Simulation summary

WSTe, two-dimensional structure by PBE0@PBE (remark: doubtful) -> conduction band minimum below the vacuum level 2.49 eV
MgCdBr4, two-dimensional structure by HSE03 -> conduction band minimum below the vacuum level 3.29 eV
TiSe2, two-dimensional structure, using the SnSe2 cell parameters by GGA-PBE -> conduction band minimum below the vacuum level 5.43 eV
Ge2Sc2S5, two-dimensional structure by GGA-PBE -> conduction band minimum below the vacuum level 5.03 eV